Computed values

Compound, Symmetry, Theory, Result
tetragonal Ba2Au3ZnBi4, "P-4m2, no. 115", r2SCAN+rVV10, volume-normalised absorption cross-section of a small spherical particle in water over 400–700 nm 16 μm²/μm³; volume-normalised absorption cross-section of a small spherical particle in water over 700–1350 nm 5.9 μm²/μm³
triclinic AgTi4(PO4)6, "P-1, no. 2", r²SCAN, conduction-band density-of-states effective mass 2.5 m₀; N_C (300 K) 9.6e+19 cm^-3; E(next same-spin CB) − E(lowest CB) 2.80 eV; exchange splitting between the conduction band minima of the two spin channels 2.87 eV; effective hole mass 3.8 m₀; hole density-of-states effective mass 3.6 m₀